We ran DFT-r2SCAN on La₅RuGe₂ (space group Pbam, no. 55) and found that its absorption of a small sphere in water (400 to 700 nm) is 14 μm²/μm³ and its absorption of a small sphere in water (700 to 1350 nm) is 5.2 μm²/μm³.
When YPt₂GaGe (space group P4/nmm, no. 129) is calculated with DFT-r2SCAN, the absorption of a small sphere in water (400 to 700 nm) is 22 μm²/μm³ and the absorption of a small sphere in water (700 to 1350 nm) is 5.1 μm²/μm³.
We ran DFT-r2SCAN on Zr₃VFe₄ (space group P4/mmm, no. 123) and found that its absorption of a small sphere in water (400 to 700 nm) is 13 μm²/μm³ and its absorption of a small sphere in water (700 to 1350 nm) is 5.6 μm²/μm³.
When Y₂HfCu₄Ge₄ (space group Immm, no. 71) is calculated with DFT-r2SCAN, the absorption of a small sphere in water (400 to 700 nm) is 12 μm²/μm³ and the absorption of a small sphere in water (700 to 1350 nm) is 5.6 μm²/μm³.
We ran DFT-r2SCAN on Y₄IrCu₃ (space group Pmm2, no. 25) and found that its absorption of a small sphere in water (400 to 700 nm) is 23 μm²/μm³ and its absorption of a small sphere in water (700 to 1350 nm) is 5.8 μm²/μm³.
When CaLaNiRh (space group Amm2, no. 38) is calculated with DFT-r2SCAN, the absorption of a small sphere in water (400 to 700 nm) is 15 μm²/μm³ and the absorption of a small sphere in water (700 to 1350 nm) is 5.1 μm²/μm³.
When Ca₂MgPd₄Ge₃ (space group P4̄m2, no. 115) is calculated with DFT-r2SCAN, the absorption of a small sphere in water (400 to 700 nm) is 33 μm²/μm³ and the absorption of a small sphere in water (700 to 1350 nm) is 5.5 μm²/μm³.
We ran DFT-r2SCAN on AgZn₄Ga₃ (space group C2/m, no. 12) and found that its absorption of a small sphere in water (400 to 700 nm) is 6.5 μm²/μm³ and its absorption of a small sphere in water (700 to 1350 nm) is 1.6 μm²/μm³.
When Ba5Pt5Zn2 (space group C2/m) is calculated with DFT-r2SCAN, the absorption of a small sphere in water (400 to 700 nm) is 16 μm²/μm³ and the absorption of a small sphere in water (700 to 1350 nm) is 6.9 μm²/μm³.
When Ca2Mg2Pd15 (space group R-3m) is calculated with DFT-r2SCAN, the absorption of a small sphere in water (400 to 700 nm) is 20 μm²/μm³ and the absorption of a small sphere in water (700 to 1350 nm) is 4.9 μm²/μm³.
We ran DFT-r2SCAN on Ag₂Zn₂Ga (space group P4/mbm, no. 127) and found that its absorption of a small sphere in water (400 to 700 nm) is 7.8 μm²/μm³ and its absorption of a small sphere in water (700 to 1350 nm) is 1.6 μm²/μm³.
When InTi₃S₆ (space group P3̄m1, no. 164) is calculated with r2SCAN+rVV10, the absorption of a small sphere in water (400 to 700 nm) is 17 μm²/μm³ and the absorption of a small sphere in water (700 to 1350 nm) is 6.0 μm²/μm³.
We ran DFT-r2SCAN on LaAl11 (space group I41/amd) and found that its absorption of a small sphere in water (400 to 700 nm) is 5.6 μm²/μm³ and its absorption of a small sphere in water (700 to 1350 nm) is 1.2 μm²/μm³.
When La₂IrPtIn₄ (space group Amm2, no. 38) is calculated with DFT-r2SCAN, the absorption of a small sphere in water (400 to 700 nm) is 14 μm²/μm³ and the absorption of a small sphere in water (700 to 1350 nm) is 5.5 μm²/μm³.
When Mg₂AgAu₂ (space group C2/m, no. 12) is calculated with DFT-r2SCAN, the absorption of a small sphere in water (400 to 700 nm) is 23 μm²/μm³ and the absorption of a small sphere in water (700 to 1350 nm) is 2.9 μm²/μm³.
We ran DFT-r2SCAN on CuZn₂In (space group P2₁/m, no. 11) and found that its absorption of a small sphere in water (400 to 700 nm) is 6.5 μm²/μm³ and its absorption of a small sphere in water (700 to 1350 nm) is 1.9 μm²/μm³.
We ran DFT-r2SCAN on Ba₂Pd₆P₃ (space group P6̄2m, no. 189) and found that its absorption of a small sphere in water (400 to 700 nm) is 17 μm²/μm³ and its absorption of a small sphere in water (700 to 1350 nm) is 5.6 μm²/μm³.
We ran DFT-r2SCAN on CaGa₃Ge (space group Cm, no. 8) and found that its absorption of a small sphere in water (400 to 700 nm) is 9.9 μm²/μm³ and its absorption of a small sphere in water (700 to 1350 nm) is 3.5 μm²/μm³.
We ran DFT-r2SCAN on Mg₃PtN (space group Pm3̄m, no. 221) and found that its absorption of a small sphere in water (400 to 700 nm) is 15 μm²/μm³ and its absorption of a small sphere in water (700 to 1350 nm) is 14 μm²/μm³.
We ran r2SCAN+U+rVV10 on NiOBr (space group P4/nmm) and found that its absorption of a small sphere in water (400 to 700 nm) is 71 μm²/μm³ and its absorption of a small sphere in water (700 to 1350 nm) is 0.65 μm²/μm³.
When Hf₂TiPdN (space group P4/mmm, no. 123) is calculated with DFT-r2SCAN, the absorption of a small sphere in water (400 to 700 nm) is 15 μm²/μm³ and the absorption of a small sphere in water (700 to 1350 nm) is 5.2 μm²/μm³.
When SrAu₂ (space group I4₁/amd, no. 141) is calculated with DFT-r2SCAN, the absorption of a small sphere in water (400 to 700 nm) is 22 μm²/μm³ and the absorption of a small sphere in water (700 to 1350 nm) is 9.4 μm²/μm³.
We ran DFT-r2SCAN on TiTaNb₂ (space group P4/mmm, no. 123) and found that its absorption of a small sphere in water (400 to 700 nm) is 16 μm²/μm³ and its absorption of a small sphere in water (700 to 1350 nm) is 4.1 μm²/μm³.
We ran DFT-r2SCAN on LaPd2Al2 (space group I4/mmm) and found that its absorption of a small sphere in water (400 to 700 nm) is 29 μm²/μm³ and its absorption of a small sphere in water (700 to 1350 nm) is 4.0 μm²/μm³.